| crystal | symmetry | functional | computed band gap [eV] | experiment |
|---|---|---|---|---|
| zinc-blende BeS | - | r2SCAN meta-GGA | 3.59 | band gap = 5.5 eV |
| C3Sb4 | P6/m | r2SCAN+rVV10 | 0.00 | - |